Simulation summary

KTaO3 (Pm-3m), wavelength: 589 by HSE06 -> index of refraction at λ = 589 nm (HSE06) 2.11, birefringence at 589 nm from the HSE06 band structure 0.000
beta-Ga2O3, wavelength: 589 by HSE06 -> index of refraction at λ = 589 nm (HSE06) 1.86, birefringence at 589 nm from the HSE06 band structure 0.023
YAlN2 (Pna21), wavelength: 589 by HSE06 -> index of refraction at λ = 589 nm (HSE06) 2.27, birefringence at 589 nm from the HSE06 band structure 0.051